crystal & symmetry & system & method & remark & result \\
\hline
(101)[010] symmetric tilt grain boundary in C11b MoSi2 & - & stretched perpendicular to the GB plane at 0 K, in-plane lattice parameters fixed, bicrystal of 30 sites, 3.2 Å minimum width, GBs 15 Å apart, energy cutoff of 450 eV, strain measured from the undoped bicrystal length, tension taken as positive & RPBE & - & normal stress σ at a strain of 15.75% 35.1 GPa \\
monoclinic HfO2 & P21/c & Te on O's site, charge +1, spin 1/2, on the O site with 3 Hf at a mean 2.08 Å, about C1 symmetry, nucleus: O with 3 Hf at 2.05 to 2.16 Å, 3.18 Å from the atom with the most spin & DD-PBE0 on HSE06 geometries & this charge is never the stable one & isotropic hyperfine parameter a for ¹⁷O -9.03 MHz; ¹⁷O anisotropic hfi parameter (A∥ − a)/2 -3.42 MHz; ¹⁷O nuclear quadrupole coupling e²Qq/h -0.93 MHz; atomic spin population (Voronoi partitioning) 0.033 electrons \\